At the r²SCAN level, TiW₃ (010) (space group Immm) shows a work function Φ of 4.79 eV.
At the VASP (LDA) level, a recoiling zinc atom in +1.5%-strained GaN shows an atomic displacement threshold energy (Ed) of 14.7 eV, an e-beam energy at the onset of atomic displacement of 332 keV, an activation energy Ea for return to the lattice site of 0.559 eV and a pair relaxation volume of 12.8 Å³.